* reaction Rh(chd)* + O* → Rh(cyclo[CH2CHCHCHCHCH])* + OH* on Rh(100), chd: 1,3-cyclohexadiene: rev-vdW-DF2 (remark: this method puts whole depositions too far uphill; a bond is so stretched that an adsorbate may be little more than its pieces) reaction energy with each species adsorbed separately -0.60 eV